Formula & Symmetry & Method & Remark & ΔH_mix relative to Cs₂ThBr₅I (I4mm) and Cs₂ThCl₅I (I4mm) [meV per atom] \\
\hline
Br₃Cl₂Cs₂ITh & Fmm2 & DFT-HSE06 & doubtful: it includes the strain energy of another functional's geometry & -0.839 \\